Simulation summary

Q: What does r2SCAN+rVV10 give for dicarbonyl(cyclopentadienyl)(ethyl)ruthenium adsorbed on a full inhibitor layer of acetic acid (bound by AcOH + OH* → C2H3O2* + H2O; 0.7 per nm²) on methylated a-SiO2 representing SiOCH, with surface densities of 2.8 nm⁻² for Si-CH3 and 1.4 nm⁻² for OH (1.45 nm² of surface per supercell) (remark: one patch of a glass that a learned potential made; the slab may have a lower form)?
A: The closest approach of the molecule's H to any surface O atom is 2.35 Å, the precursor Ru height relative to the top of the undisturbed layer (highest heavy atom) is 1.6 Å and the net Bader charge of the adsorbed molecule is 0.00 e.